Simulation summary

At the r2SCAN-D4//ωB97X-D3(BJ) level, the gas-phase dissociative electron attachment e⁻ + MoOCl3 → MoCl3⁻ + O (remark: not checked against measurements) shows a thermochemical threshold Eth(0 K) of 3.99 eV.
According to PBE0-D3(BJ)//ωB97X-D3(BJ), the gas-phase dissociative electron attachment e⁻ + ReO2(NMe2) → ReO2⁻ + NMe2 (remark: not checked against measurements) has a thermochemical threshold Eth(0 K) of 1.96 eV.
According to r2SCAN-D4//ωB97X-D3(BJ), the gas-phase dissociative ionization e⁻ + 1-C4F8 → CF3CF2CFCF⁺ (rearranged) + F + 2 e⁻ (parent molecule: octafluoro-1-butene) has a thermochemical threshold Eth(0 K) of 12.67 eV.
According to r2SCAN-D4//ωB97X-D3(BJ), the AsH2 + O⁺ + 2e⁻ channel in the electron ionization of gas-phase As(O)H2 (remark: not checked against measurements) has a thermochemical threshold Eth(0 K) of 17.17 eV.